Relaxed structures from a DFT study of these cases:
- MoCl5 adsorbed on a full inhibitor layer of ethanol (bound by EtOH + OH* → C2H5O* + H2O; 3.4 per nm²) on amorphous WO3 with 4.1 OH per nm² (a model of tungsten's native oxide)
- the reaction MoCl5 → MoCl4* + Cl* at a full inhibitor layer of ethanol (bound by EtOH + OH* → C2H5O* + H2O; 3.4 per nm²) on amorphous WO3 with 4.1 OH per nm² (a model of tungsten's native oxide)
- the reaction O-H* + MoCl5 → O-MoCl4* + HCl at a full inhibitor layer of ethanol (bound by EtOH + OH* → C2H5O* + H2O; 3.4 per nm²) on amorphous WO3 with 4.1 OH per nm² (a model of tungsten's native oxide)
- the reaction [C2H5O]* + MoCl5 → Cl* + [C2H5O]MoCl4 at a full inhibitor layer of ethanol (bound by EtOH + OH* → C2H5O* + H2O; 3.4 per nm²) on amorphous WO3 with 4.1 OH per nm² (a model of tungsten's native oxide)
- MoCl5 adsorbed on a full inhibitor layer of ethanol (bound by EtOH + OH* → C2H5O* + H2O; 3.4 per nm²), less one molecule per cell, on amorphous WO3 with 4.1 OH per nm² (a model of tungsten's native oxide)
- the reaction MoCl5 → MoCl4* + Cl* at a full inhibitor layer of ethanol (bound by EtOH + OH* → C2H5O* + H2O; 3.4 per nm²), less one molecule per cell, on amorphous WO3 with 4.1 OH per nm² (a model of tungsten's native oxide)
- the reaction O-H* + MoCl5 → O-MoCl4* + HCl at a full inhibitor layer of ethanol (bound by EtOH + OH* → C2H5O* + H2O; 3.4 per nm²), less one molecule per cell, on amorphous WO3 with 4.1 OH per nm² (a model of tungsten's native oxide)
- the reaction [C2H5O]* + MoCl5 → Cl* + [C2H5O]MoCl4 at a full inhibitor layer of ethanol (bound by EtOH + OH* → C2H5O* + H2O; 3.4 per nm²), less one molecule per cell, on amorphous WO3 with 4.1 OH per nm² (a model of tungsten's native oxide)

They can include metastable forms and reference structures, such as a clean host or a free molecule. Learned potentials proposed many of the starting structures, and made any amorphous part.

A slab (C8Cl5H22MoO75W24, net moment 1 μB), relaxed in r2SCAN+rVV10 with the first 41 atoms held:
135
Lattice="13 0 0 -6.5 11.2583 0 0 0 30" pbc="T T F"
O 9.265 6.312 6
O 4.03 7.802 6.834
O 5.083 1.396 6.901
O 6.802 7.093 6.995
W 8.525 6.497 7.505
O 9.619 2.319 7.848
W 5.19 7.299 7.954
O -4.59 11.031 8.09
O 8.461 4.839 8.161
O -3.351 7.589 8.39
W 5.209 1.922 8.495
O -0.436 8.037 8.541
O 4.078 3.421 8.591
O 6.772 2.964 8.651
O 0 2.267 8.779
O 4.562 5.848 8.786
O 1.914 5.646 9.039
W 8.707 3.062 9.056
O 5.324 8.605 9.173
O 6.236 0.538 9.312
O -2.498 9.727 9.434
O 3.776 1.086 9.534
O 7.17 6.813 9.628
W -1.751 8.041 9.59
W 3.143 4.679 9.686
W -3.952 10.958 9.659
O -5.116 9.355 10.006
O -2.032 6.262 10.066
O 8.383 1.628 10.191
O 9.856 3.882 10.182
O 2.038 3.284 10.321
W 0.402 2.379 10.408
O 1.269 0.734 10.642
W 6.707 8.163 10.662
O -0.513 4.042 10.75
W 7.045 0.512 11.014
O 11.819 1.503 11.228
O 2.555 7.682 11.188
O 1.342 10.29 11.179
O 3.686 5.254 11.291
O -0.996 8.367 11.286
O 5.666 9.822 11.306
W -1.938 4.947 11.459
O 5.272 7.27 11.622
O 5.37 0.213 11.74
O -3.504 10.415 11.77
O 9.229 5.771 12.013
O 7.727 7.882 12.206
W 5.118 11.232 12.21
W 3.582 7.012 12.348
O -1.008 6.106 12.472
O 7.334 1.579 12.564
O 3.254 1.735 12.583
O 3.459 10.988 12.703
O 0.641 2.787 12.819
O 10.561 3.759 12.778
W 3.866 0.189 12.921
W -0.699 8.179 13.193
O 1.037 8.727 13.245
W 8.751 6.804 13.392
O -2.717 7.7 13.43
O 2.345 6.063 13.491
O 3.651 8.457 13.53
O -1.363 9.719 13.639
O 6.128 11.204 13.65
O 7.196 5.945 14.113
O 5.296 0.943 14.238
O 6.189 3.425 14.249
O 4.624 5.921 14.163
W 6.917 1.646 14.411
W 2.444 9.694 14.366
W 0.715 3.248 14.493
O -3.733 10.978 14.478
O 1.405 11.209 14.46
O 8.634 2.789 14.558
O 2.593 3.536 14.635
O 9.61 5.426 14.579
O 10.962 1.782 14.654
W 10.167 3.693 14.723
O -0.896 4.088 14.698
O -0.52 7.376 14.898
O 8.222 8.24 14.868
W 3.09 5.311 15.108
W 6.133 4.951 15.278
H 0.461 5.791 15.347
O 3.946 10.46 15.307
O 0.44 1.792 15.481
O 1.093 5.058 15.512
W 11.745 0.484 15.649
W -4.672 9.869 15.583
O 1.891 8.844 15.716
H -2.343 7.634 15.823
O 4.458 4.425 16.052
C -1.289 7.644 16.1
H -1.008 9.789 16.101
O 6.68 10.468 16.087
O 7.003 1.592 16.234
O 2.928 6.554 16.425
O 10.372 3.689 16.55
O 7.173 4.417 16.581
O 6.049 6.579 16.592
H -1.12 6.795 16.764
C -0.902 8.937 16.775
O -3.772 9.758 17.013
H 8.409 0.496 17.206
O 11.343 0.94 17.232
H -0.726 3.348 17.207
H 0.117 8.906 17.15
H 1.14 7.001 17.309
C 7.749 1.346 17.421
C -1.596 3.932 17.518
H -1.344 4.993 17.457
H 8.359 2.234 17.603
C 2.16 6.785 17.628
H -1.582 9.09 17.612
Cl 8.982 6.704 17.683
H 2.747 8.846 17.854
H 2.172 5.854 18.197
Mo 6.742 6.062 18.16
H 6.206 0.175 18.366
C 2.746 7.921 18.426
C 6.808 1.062 18.565
H 6.152 1.915 18.737
H 3.758 7.691 18.75
C -2.025 3.558 18.909
H 10.664 2.516 18.953
Cl 4.727 5.167 18.952
H -2.363 6.905 19.21
H 10.167 4.198 19.252
H 2.126 8.059 19.315
H 7.39 0.894 19.473
Cl 7.683 4.429 19.525
Cl 6.52 7.86 19.512
H -1.171 3.694 19.576
Cl -1.195 6.961 19.779

A slab (C8H22O75W24), relaxed in r2SCAN+rVV10 with the first 41 atoms held:
129
Lattice="13 0 0 -6.5 11.2583 0 0 0 27.5" pbc="T T F"
O 9.265 6.312 6
O 4.03 7.802 6.834
O 5.083 1.396 6.901
O 6.802 7.093 6.995
W 8.525 6.497 7.505
O 9.619 2.319 7.848
W 5.19 7.299 7.954
O -4.59 11.031 8.09
O 8.461 4.839 8.161
O -3.351 7.589 8.39
W 5.209 1.922 8.495
O -0.436 8.037 8.541
O 4.078 3.421 8.591
O 6.772 2.964 8.651
O 0 2.267 8.779
O 4.562 5.848 8.786
O 1.914 5.646 9.039
W 8.707 3.062 9.056
O 5.324 8.605 9.173
O 6.236 0.538 9.312
O -2.498 9.727 9.434
O 3.776 1.086 9.534
O 7.17 6.813 9.628
W -1.751 8.041 9.59
W 3.143 4.679 9.686
W -3.952 10.958 9.659
O -5.116 9.355 10.006
O -2.032 6.262 10.066
O 8.383 1.628 10.191
O 9.856 3.882 10.182
O 2.038 3.284 10.321
W 0.402 2.379 10.407
O 1.269 0.734 10.642
W 6.707 8.163 10.662
O -0.513 4.042 10.75
W 7.045 0.512 11.014
O 11.819 1.503 11.228
O 2.555 7.682 11.188
O 1.342 10.29 11.179
O 3.686 5.254 11.291
O -0.996 8.367 11.286
O 5.7 9.822 11.335
W -1.93 4.946 11.453
O 5.267 7.29 11.632
O 5.366 0.16 11.739
O -3.509 10.389 11.775
O 9.244 5.728 11.986
O 7.738 7.863 12.194
W 5.12 11.234 12.219
W 3.581 7.044 12.367
O 7.198 1.681 12.498
O -0.991 6.108 12.468
O 3.226 1.685 12.628
O 3.464 10.976 12.689
O 10.63 3.763 12.795
W 3.877 0.146 12.937
O 0.589 2.828 12.928
W -0.706 8.137 13.185
O 1.031 8.688 13.272
W 8.759 6.768 13.356
O -2.721 7.684 13.391
O 2.327 6.023 13.478
O 3.594 8.43 13.582
O 12.585 0.003 13.688
O -1.363 9.669 13.661
O 7.202 5.868 13.999
O 4.612 5.81 14.066
O 5.274 0.893 14.245
W 6.779 1.865 14.332
O 8.608 2.818 14.333
O 7.914 0.018 14.377
O 6.066 3.463 14.364
W 2.334 9.748 14.396
O -3.727 10.878 14.508
W 0.675 3.233 14.609
O 9.624 5.425 14.571
W 10.122 3.657 14.705
O 10.886 1.774 14.817
O 2.565 3.492 14.776
O -0.949 4.048 14.88
O -0.571 7.332 14.911
O 8.227 8.154 14.863
W 3.045 5.304 15.083
O 3.933 10.426 15.318
W 6.069 5.446 15.414
H 0.436 5.801 15.428
O 0.397 1.755 15.559
O 1.071 5.064 15.58
W -4.66 9.77 15.603
W 11.723 0.425 15.706
O 1.706 9.036 15.803
H -2.323 7.268 15.984
H -1.495 8.835 15.978
O 4.424 4.639 16.149
C -1.346 7.755 16.052
O 6.696 10.401 16.078
O 7.07 1.783 16.21
O 2.938 6.719 16.251
O 6.059 6.923 16.257
O 9.951 3.685 16.546
H 7.215 3.512 16.56
O 7.149 4.494 16.596
H 8.824 0.895 16.811
O -3.761 9.592 17.039
H 0.859 11.177 17.014
C 7.774 0.925 17.111
O 11.365 0.807 17.326
H -2.652 5.524 17.329
C -0.64 7.41 17.339
H -0.462 6.337 17.428
H 0.313 7.934 17.396
H 4.523 8.456 17.481
C 10.221 4.494 17.677
C 3.114 6.849 17.667
H -0.68 4.006 17.767
H 2.866 8.993 17.826
H 3.84 6.081 17.957
C 3.611 8.228 18.032
H 2.154 6.622 18.14
H -1.269 7.721 18.175
H 9.33 4.464 18.309
C -1.559 3.985 18.413
C 7.637 1.453 18.518
H 8.053 2.458 18.597
H 11.287 2.959 18.744
H 6.591 1.481 18.826
H 3.842 8.237 19.099
H 8.188 0.805 19.202
H -1.367 4.618 19.282

A slab (C8Cl5H22MoO75W24, net moment 1 μB), relaxed in r2SCAN+rVV10 with the first 41 atoms held:
135
Lattice="13 0 0 -6.5 11.2583 0 0 0 30" pbc="T T F"
O 9.265 6.312 6
O 4.03 7.802 6.834
O 5.083 1.396 6.901
O 6.802 7.093 6.995
W 8.525 6.497 7.505
O 9.619 2.319 7.848
W 5.19 7.299 7.954
O -4.59 11.031 8.09
O 8.461 4.839 8.161
O -3.351 7.589 8.39
W 5.209 1.922 8.495
O -0.436 8.037 8.541
O 4.078 3.421 8.591
O 6.772 2.964 8.651
O 0 2.267 8.779
O 4.562 5.848 8.786
O 1.914 5.646 9.039
W 8.707 3.062 9.056
O 5.324 8.605 9.173
O 6.236 0.538 9.312
O -2.498 9.727 9.434
O 3.776 1.086 9.534
O 7.17 6.813 9.628
W -1.751 8.041 9.59
W 3.143 4.679 9.686
W -3.952 10.958 9.659
O -5.116 9.355 10.006
O -2.032 6.262 10.066
O 8.383 1.628 10.191
O 9.856 3.882 10.182
O 2.038 3.284 10.321
W 0.402 2.379 10.408
O 1.269 0.734 10.642
W 6.707 8.163 10.662
O -0.513 4.042 10.75
W 7.045 0.512 11.014
O 11.819 1.503 11.228
O 2.555 7.682 11.188
O 1.342 10.29 11.179
O 3.686 5.254 11.291
O -0.996 8.367 11.286
O 5.691 9.817 11.326
W -1.928 4.938 11.452
O 5.274 7.284 11.627
O 5.361 0.154 11.74
O -3.498 10.368 11.754
O 9.218 5.73 11.976
O 7.735 7.9 12.22
W 5.111 11.232 12.204
W 3.583 7.048 12.368
O 7.194 1.665 12.504
O -0.99 6.104 12.461
O 3.194 1.638 12.657
O 3.455 10.989 12.676
O 10.615 3.768 12.79
W 3.877 0.108 12.937
O 0.597 2.838 12.886
W -0.696 8.137 13.181
W 8.768 6.778 13.334
O 1.033 8.702 13.274
O -2.715 7.693 13.356
O 2.327 6.033 13.471
O 3.599 8.442 13.57
O 12.571 0.014 13.676
O -1.361 9.661 13.689
O 7.205 5.946 14.029
O 4.609 5.829 14.064
O 5.26 0.897 14.244
W 6.765 1.88 14.338
O 8.599 2.839 14.33
O 6.074 3.485 14.337
O 7.931 0.027 14.4
W 2.348 9.758 14.408
O -3.833 10.749 14.435
W 0.682 3.235 14.571
O 9.626 5.447 14.565
W 10.108 3.68 14.72
O 10.857 1.772 14.85
O 2.569 3.488 14.752
O -0.957 4.022 14.853
O -0.561 7.284 14.882
O -4.606 8.215 14.98
W 3.042 5.301 15.076
O 3.972 10.411 15.309
W 6.056 5.486 15.427
H 0.428 5.794 15.38
O 0.405 1.752 15.512
O 1.06 5.054 15.532
W 11.746 0.438 15.662
O 1.723 9.027 15.803
W -4.516 9.773 15.79
H -2.288 7.143 15.987
C -1.325 7.658 16.05
H -1.49 8.737 15.996
O 6.851 10.423 15.996
O 4.431 4.631 16.13
O 7.034 1.8 16.208
O 2.907 6.676 16.276
O 6.005 6.966 16.256
O 9.944 3.703 16.543
H 7.21 3.553 16.581
O 7.149 4.535 16.59
H 0.609 11.138 16.932
H 8.62 0.803 17.055
Cl -2.872 10.722 17.112
C 7.532 0.86 17.168
O 11.477 0.755 17.309
C -0.592 7.308 17.319
H -0.427 6.234 17.408
H 0.366 7.825 17.354
H -2.746 5.485 17.477
O -4.737 8.68 17.545
H 4.266 8.501 17.621
C 10.162 4.429 17.748
C 3.05 6.742 17.71
H -0.728 3.989 17.832
H 3.856 6.044 17.964
H 2.56 8.829 18.001
H 2.115 6.379 18.146
H -1.198 7.622 18.172
C 3.387 8.139 18.155
H 9.26 4.322 18.352
C -1.614 3.911 18.465
C 7.145 1.318 18.553
H 6.061 1.375 18.653
H 11.259 2.867 18.746
H 7.568 2.299 18.776
H 3.637 8.108 19.216
Mo 7.938 8.432 19.24
H 7.525 0.61 19.291
H -1.452 4.506 19.365
Cl 6.47 6.689 19.562
Cl 6.148 9.842 19.562
Cl -3.412 6.915 19.886
Cl -3.866 9.942 20.479

A slab (C8Cl5H22MoO75W24, net moment 1 μB), relaxed in r2SCAN+rVV10 with the first 41 atoms held:
135
Lattice="13 0 0 -6.5 11.2583 0 0 0 30" pbc="T T F"
O 9.265 6.312 6
O 4.03 7.802 6.834
O 5.083 1.396 6.901
O 6.802 7.093 6.995
W 8.525 6.497 7.505
O 9.619 2.319 7.848
W 5.19 7.299 7.954
O -4.59 11.031 8.09
O 8.461 4.839 8.161
O -3.351 7.589 8.39
W 5.209 1.922 8.495
O -0.436 8.037 8.541
O 4.078 3.421 8.591
O 6.772 2.964 8.651
O 0 2.267 8.779
O 4.562 5.848 8.786
O 1.914 5.646 9.039
W 8.707 3.062 9.056
O 5.324 8.605 9.173
O 6.236 0.538 9.312
O -2.498 9.727 9.434
O 3.776 1.086 9.534
O 7.17 6.813 9.628
W -1.751 8.041 9.59
W 3.143 4.679 9.686
W -3.952 10.958 9.659
O -5.116 9.355 10.006
O -2.032 6.262 10.066
O 8.383 1.628 10.191
O 9.856 3.882 10.182
O 2.038 3.284 10.321
W 0.402 2.379 10.408
O 1.269 0.734 10.642
W 6.707 8.163 10.662
O -0.513 4.042 10.75
W 7.045 0.512 11.014
O 11.819 1.503 11.228
O 2.555 7.682 11.188
O 1.342 10.29 11.179
O 3.686 5.254 11.291
O -0.996 8.367 11.286
O 5.688 9.821 11.316
W -1.928 4.937 11.449
O 5.275 7.286 11.631
O 5.363 0.16 11.744
O -3.5 10.378 11.767
O 9.213 5.734 11.953
O 7.739 7.907 12.209
W 5.118 11.232 12.207
W 3.582 7.046 12.368
O 7.21 1.658 12.507
O -0.992 6.101 12.455
O 3.209 1.65 12.666
O 3.465 10.979 12.69
O 10.598 3.765 12.782
W 3.882 0.116 12.946
O 0.62 2.846 12.86
W -0.704 8.141 13.191
W 8.761 6.771 13.316
O 1.021 8.706 13.311
O -2.714 7.677 13.369
O 2.332 6.03 13.47
O 3.598 8.44 13.573
O -1.386 9.662 13.69
O 6.105 11.256 13.661
O 7.197 5.932 13.988
O 4.612 5.824 14.056
O 5.276 0.894 14.25
W 6.78 1.878 14.338
O 8.609 2.837 14.348
O 6.084 3.48 14.326
O 7.938 0.026 14.419
W 2.371 9.765 14.419
W 0.694 3.259 14.543
O 9.601 5.441 14.548
O -3.822 10.782 14.465
O 10.9 1.776 14.739
W 10.121 3.69 14.716
O 2.581 3.498 14.752
O -0.944 4.053 14.808
O -0.555 7.263 14.873
O -4.672 8.243 14.908
W 3.056 5.309 15.083
H 0.457 5.824 15.325
O 3.997 10.434 15.303
W 6.071 5.473 15.408
O 0.421 1.785 15.495
O 1.066 5.072 15.514
W 11.758 0.474 15.634
H -2.263 7.908 15.83
O 1.807 9.047 15.846
W -4.543 9.765 15.769
C -1.397 7.28 16.042
O 6.853 10.483 16.011
O 4.455 4.634 16.127
O 7.033 1.811 16.217
H -1.759 6.262 16.196
O 6.036 6.961 16.226
O 2.911 6.69 16.255
O 10.028 3.65 16.53
H 7.233 3.549 16.566
O 7.186 4.533 16.559
H 0.573 11.134 16.898
H 8.564 0.799 17.143
H -0.303 8.811 17.083
Cl -2.823 10.46 17.137
C 7.47 0.853 17.184
C -0.629 7.784 17.235
O 11.448 0.877 17.258
H 0.254 7.17 17.412
O -4.913 8.634 17.471
C 3.077 6.986 17.656
H 4.142 7.174 17.799
H 2.529 7.914 17.821
C 10.197 3.722 17.939
H -1.071 5.007 17.907
H -0.699 3.263 17.951
H -1.275 7.738 18.114
H 9.896 2.75 18.338
C -1.375 4.04 18.31
H 9.504 4.492 18.291
H 3.163 4.951 18.37
H 1.529 5.655 18.392
C 6.983 1.276 18.55
C 2.59 5.863 18.541
H 5.894 1.317 18.573
H 7.373 2.259 18.822
Cl 5.558 9.291 19.027
Mo 7.591 8.161 19.069
H 7.32 0.555 19.297
H -1.3 4.089 19.397
Cl 6.409 6.229 19.426
H 2.738 6.159 19.581
Cl -3.48 6.899 19.552
Cl -4.731 9.606 20.68

A slab (C8H22O75W24), relaxed in r2SCAN+rVV10 with the first 41 atoms held:
129
Lattice="13 0 0 -6.5 11.2583 0 0 0 27.5" pbc="T T F"
O 9.265 6.312 6
O 4.03 7.802 6.834
O 5.083 1.396 6.901
O 6.802 7.093 6.995
W 8.525 6.497 7.505
O 9.619 2.319 7.848
W 5.19 7.299 7.954
O -4.59 11.031 8.09
O 8.461 4.839 8.161
O -3.351 7.589 8.39
W 5.209 1.922 8.495
O -0.436 8.037 8.541
O 4.078 3.421 8.591
O 6.772 2.964 8.651
O 0 2.267 8.779
O 4.562 5.848 8.786
O 1.914 5.646 9.039
W 8.707 3.062 9.056
O 5.324 8.605 9.173
O 6.236 0.538 9.312
O -2.498 9.727 9.434
O 3.776 1.086 9.534
O 7.17 6.813 9.628
W -1.751 8.041 9.59
W 3.143 4.679 9.686
W -3.952 10.958 9.659
O -5.116 9.355 10.006
O -2.032 6.262 10.066
O 8.383 1.628 10.191
O 9.856 3.882 10.182
O 2.038 3.284 10.321
W 0.402 2.379 10.407
O 1.269 0.734 10.642
W 6.707 8.163 10.662
O -0.513 4.042 10.75
W 7.045 0.512 11.014
O 11.819 1.503 11.228
O 2.555 7.682 11.188
O 1.342 10.29 11.179
O 3.686 5.254 11.291
O -0.996 8.367 11.286
O 5.695 9.823 11.332
W -1.932 4.945 11.448
O 5.271 7.286 11.629
O 5.367 0.158 11.739
O -3.51 10.393 11.776
O 9.238 5.738 11.979
O 7.74 7.87 12.192
W 5.122 11.236 12.219
W 3.583 7.042 12.362
O 7.205 1.67 12.506
O -0.994 6.105 12.459
O 3.236 1.693 12.616
O 3.467 10.977 12.701
O 10.607 3.764 12.786
W 3.878 0.152 12.934
O 0.604 2.821 12.891
W -0.717 8.141 13.194
O 1.019 8.693 13.307
W 8.753 6.766 13.354
O -2.717 7.672 13.406
O 2.335 6.012 13.459
O 3.598 8.429 13.577
O 12.602 0.002 13.678
O -1.382 9.671 13.667
O 7.195 5.871 13.993
O 4.615 5.8 14.058
O 5.275 0.891 14.245
W 6.78 1.862 14.339
O 8.606 2.812 14.344
O 7.913 0.01 14.403
O 6.068 3.461 14.367
W 2.357 9.753 14.403
O -3.732 10.898 14.505
W 0.679 3.235 14.572
O 9.607 5.42 14.567
W 10.124 3.657 14.698
O 10.896 1.78 14.779
O 2.571 3.478 14.767
O -0.946 4.046 14.834
O 8.211 8.168 14.844
O -0.552 7.276 14.889
W 3.048 5.288 15.066
H 0.452 5.818 15.306
O 3.961 10.444 15.308
W 6.067 5.452 15.415
O 0.403 1.768 15.539
O 1.061 5.069 15.51
W -4.672 9.783 15.587
W 11.733 0.45 15.698
H -2.402 7.456 15.786
O 1.813 9.04 15.842
C -1.354 7.374 16.08
O 6.695 10.425 16.08
O 7.054 1.789 16.221
O 4.426 4.65 16.155
O 2.896 6.706 16.213
O 6.05 6.935 16.246
H -1.035 9.479 16.404
O 9.982 3.679 16.537
H 7.212 3.522 16.56
O 7.156 4.505 16.596
H -1.233 6.424 16.607
C -0.937 8.537 16.946
H 8.806 1.016 16.964
O -3.783 9.593 17.026
H 0.924 11.164 16.953
C 7.73 0.936 17.146
O 11.363 0.864 17.308
H 0.095 8.433 17.274
H -3.033 5.442 17.545
H -0.669 4.523 17.56
C 3.047 6.938 17.61
C 10.183 4.386 17.745
H 2.985 8.021 17.733
H -1.601 8.584 17.81
H 4.053 6.601 17.877
H 0.988 6.52 18.112
C -1.415 4.169 18.272
H 2.079 5.135 18.304
C 1.99 6.218 18.416
H -1.243 3.108 18.455
H 9.435 4.022 18.454
C 7.386 1.362 18.554
H 6.316 1.262 18.739
H 7.672 2.4 18.73
H -1.289 4.718 19.207
H 7.926 0.735 19.266
H 2.118 6.461 19.472

A slab (C8Cl5H22MoO75W24, net moment 1 μB), relaxed in r2SCAN+rVV10 with the first 41 atoms held:
135
Lattice="13 0 0 -6.5 11.2583 0 0 0 30" pbc="T T F"
O 9.265 6.312 6
O 4.03 7.802 6.834
O 5.083 1.396 6.901
O 6.802 7.093 6.995
W 8.525 6.497 7.505
O 9.619 2.319 7.848
W 5.19 7.299 7.954
O -4.59 11.031 8.09
O 8.461 4.839 8.161
O -3.351 7.589 8.39
W 5.209 1.922 8.495
O -0.436 8.037 8.541
O 4.078 3.421 8.591
O 6.772 2.964 8.651
O 0 2.267 8.779
O 4.562 5.848 8.786
O 1.914 5.646 9.039
W 8.707 3.062 9.056
O 5.324 8.605 9.173
O 6.236 0.538 9.312
O -2.498 9.727 9.434
O 3.776 1.086 9.534
O 7.17 6.813 9.628
W -1.751 8.041 9.59
W 3.143 4.679 9.686
W -3.952 10.958 9.659
O -5.116 9.355 10.006
O -2.032 6.262 10.066
O 8.383 1.628 10.191
O 9.856 3.882 10.182
O 2.038 3.284 10.321
W 0.402 2.379 10.408
O 1.269 0.734 10.642
W 6.707 8.163 10.662
O -0.513 4.042 10.75
W 7.045 0.512 11.014
O 11.819 1.503 11.228
O 2.555 7.682 11.188
O 1.342 10.29 11.179
O 3.686 5.254 11.291
O -0.996 8.367 11.286
O 5.65 9.828 11.266
W -1.914 4.965 11.447
O 5.271 7.292 11.639
O 5.371 0.216 11.75
O -3.491 10.418 11.779
O 9.26 5.74 11.987
O 7.753 7.87 12.19
W 5.117 11.223 12.197
O -0.977 6.124 12.446
W 3.581 7.044 12.37
O 7.276 1.664 12.519
O 3.219 1.695 12.695
O 3.451 10.984 12.7
O 0.532 2.58 12.776
O 10.677 3.774 12.809
W 3.883 0.152 12.966
W -0.683 8.174 13.202
O 1.061 8.761 13.274
W 8.785 6.786 13.355
O -2.694 7.698 13.398
O 3.639 8.479 13.537
O 2.306 6.128 13.555
O -1.353 9.716 13.643
O 6.132 11.119 13.623
O 7.22 5.897 14
O 4.583 5.829 14.076
O 5.311 0.946 14.241
W 6.821 1.888 14.34
O 6.16 3.51 14.326
W 2.391 9.809 14.322
O 7.912 0.024 14.408
O 8.742 2.791 14.444
O 2.319 3.714 14.444
W 0.625 3.014 14.451
O -3.698 10.862 14.527
O 11.229 1.882 14.624
O 9.656 5.417 14.556
W 10.237 3.679 14.701
O -0.676 4.199 14.785
O -0.526 7.388 14.863
O 8.241 8.171 14.853
W 3.018 5.357 15.13
O 3.964 10.552 15.234
W 6.083 5.463 15.396
O 0.593 1.544 15.483
W -4.658 9.773 15.624
W 11.826 0.446 15.663
O 1.895 9.037 15.794
H -2.303 7.257 15.867
O 4.41 4.649 16.092
O 2.798 6.823 16.147
C -1.235 7.177 16.086
H 2.329 7.744 16.074
O 6.664 10.348 16.115
O 7.078 1.801 16.209
O 6.046 6.935 16.246
H -1.016 6.155 16.398
O 10.306 3.677 16.525
H 7.141 3.516 16.612
O 7.101 4.502 16.618
H -0.966 9.203 16.76
H 8.539 0.544 16.927
Cl 1.441 4.427 16.992
O -3.757 9.539 17.042
C -0.819 8.187 17.128
H 6.863 0.004 17.161
C 7.531 0.87 17.198
O 11.323 0.933 17.208
Cl 3.903 1.838 17.293
H 0.223 8.055 17.415
H -1.124 4.289 17.682
C -2.164 3.982 17.816
H -3.027 5.964 17.861
H 4.412 6.086 17.978
H -1.451 8.061 18.01
H 10.83 3.051 18.384
C 10 5.059 18.469
Cl 0.992 1.516 18.622
C 7.515 1.533 18.553
H 8.201 2.382 18.573
H 8.974 4.724 18.618
H 6.51 1.873 18.805
Mo 2.734 2.97 18.993
O 3.76 4.442 18.974
C 4.184 5.8 19.005
H 2.215 6.664 19.049
H 7.84 0.82 19.312
H -2.562 5.301 19.438
H 5.116 5.796 19.579
C 3.145 6.71 19.615
H 3.532 7.73 19.574
Cl 1.273 4.015 20.523
Cl 3.804 1.809 20.609
H 2.939 6.448 20.65

A slab (C6ClH17O74W24), relaxed in r2SCAN+rVV10 with the first 41 atoms held:
122
Lattice="13 0 0 -6.5 11.2583 0 0 0 30" pbc="T T F"
O 9.265 6.312 6
O 4.03 7.802 6.834
O 5.083 1.396 6.901
O 6.802 7.093 6.995
W 8.525 6.497 7.505
O 9.619 2.319 7.848
W 5.19 7.299 7.954
O -4.59 11.031 8.09
O 8.461 4.839 8.161
O -3.351 7.589 8.39
W 5.209 1.922 8.495
O -0.436 8.037 8.541
O 4.078 3.421 8.591
O 6.772 2.964 8.651
O 0 2.267 8.779
O 4.562 5.848 8.786
O 1.914 5.646 9.039
W 8.707 3.062 9.056
O 5.324 8.605 9.173
O 6.236 0.538 9.312
O -2.498 9.727 9.434
O 3.776 1.086 9.534
O 7.17 6.813 9.628
W -1.751 8.041 9.59
W 3.143 4.679 9.686
W -3.952 10.958 9.659
O -5.116 9.355 10.006
O -2.032 6.262 10.066
O 8.383 1.628 10.191
O 9.856 3.882 10.182
O 2.038 3.284 10.321
W 0.402 2.379 10.408
O 1.269 0.734 10.642
W 6.707 8.163 10.662
O -0.513 4.042 10.75
W 7.045 0.512 11.014
O 11.819 1.503 11.228
O 2.555 7.682 11.188
O 1.342 10.29 11.179
O 3.686 5.254 11.291
O -0.996 8.367 11.286
O 5.66 9.834 11.282
W -1.917 4.962 11.445
O 5.268 7.301 11.642
O 5.371 0.201 11.744
O -3.496 10.403 11.775
O 9.255 5.737 11.973
O 7.753 7.871 12.188
W 5.121 11.23 12.208
O -0.982 6.115 12.448
W 3.577 7.048 12.378
O 7.255 1.675 12.513
O 3.224 1.69 12.655
O 3.457 10.99 12.712
O 0.542 2.599 12.799
O 10.648 3.756 12.788
W 3.881 0.149 12.948
W -0.687 8.177 13.2
W 8.784 6.778 13.345
O 1.053 8.772 13.281
O -2.694 7.691 13.385
O 3.63 8.491 13.54
O 2.304 6.148 13.571
O -1.367 9.713 13.648
O 6.133 11.15 13.64
O 7.221 5.89 13.989
O 4.593 5.84 14.072
O 5.292 0.941 14.24
W 6.802 1.891 14.33
O 6.126 3.503 14.326
W 2.386 9.813 14.339
O 7.922 0.042 14.402
O 8.702 2.804 14.428
O 2.398 3.716 14.397
W 0.671 3.081 14.461
O 9.653 5.416 14.541
O -3.714 10.88 14.514
O 11.125 1.84 14.663
W 10.216 3.671 14.68
O -0.733 4.168 14.738
O -0.53 7.386 14.861
O 8.253 8.156 14.851
W 3.021 5.376 15.15
O 3.969 10.53 15.278
W 6.074 5.486 15.389
O 0.57 1.612 15.48
W -4.643 9.765 15.606
W 11.821 0.451 15.664
O 1.856 9.065 15.805
H -2.319 7.367 15.852
O 4.412 4.655 16.105
O 2.891 6.875 16.146
C -1.265 7.166 16.063
H 2.356 7.738 16.128
O 6.7 10.369 16.1
O 7.063 1.81 16.212
O 6.062 6.961 16.227
H -1.149 6.11 16.308
O 10.259 3.684 16.512
H 7.154 3.534 16.567
O 7.116 4.518 16.592
H 8.86 0.989 16.786
Cl 1.325 4.567 16.772
H -0.79 9.103 16.869
O -3.726 9.568 17.024
C 7.818 0.997 17.117
H 0.932 11.235 17.056
O 11.419 0.942 17.242
C -0.755 8.056 17.17
H 0.266 7.796 17.447
H -1.209 4.342 17.685
H -3.116 6.022 17.744
C -2.254 4.04 17.798
H -1.402 7.935 18.041
H 10.718 3.133 18.405
C 9.897 5.144 18.389
C 7.702 1.556 18.514
H 8.867 4.819 18.528
H 8.101 2.571 18.561
H 6.663 1.575 18.843
H 8.277 0.934 19.201
H -2.687 5.429 19.358
